1. step TiBr4* + H* → TiBr3* + HBr* on the Al-terminated γ-TiAl(110) surface: harmonic transition-state theory on RPBE//rev-vdW-DF2 (remark: may include the slab's own magnetism; only an estimate, as no saddle converged) log10 of the backward rate constant in s⁻¹ (300 °C, per site at unit coverages) 11.0
2. MoOF* → MoF* + O* on Mo(110) precovered with 8.9 C/nm², slab area 1.12 × 10⁻¹⁴ cm² per cell: harmonic transition-state theory on r²SCAN+rVV10//rev-vdW-DF2 (remark: the same calculation in rev-vdW-DF2 missed its lab check on clean surfaces' barriers; the surface itself rearranges; the layer rearranges into a higher form than its reference, and a lower one may exist; the layer has a lower arrangement that the search missed; may include a further rebuilding of the surface) log10 of the backward rate constant in s⁻¹ (300 °C, per site at unit coverages) 1.1
3. the reaction CNH* → NH* + C* on Rh(111) precovered with 4.0 C per nm², 1.01 nm² cell: harmonic transition-state theory on optB88-vdW//rev-vdW-DF2 (remark: the same calculation in rev-vdW-DF2 missed its lab check on clean surfaces' barriers; the layer rearranges into a higher form than its reference, and a lower one may exist; the barrier may be too high, as the path starts above the reactants' lowest state) log10 of the backward rate constant in s⁻¹ (300 °C, per site at unit coverages) -0.8
4. CH2C(ads) → CHC(ads) + H(ads) on Si-terminated PtSi(011) (axes b < a < c): harmonic transition-state theory on RPBE//rev-vdW-DF2 log10 of the backward rate constant in s⁻¹ (300 °C, per site at unit coverages) 3.3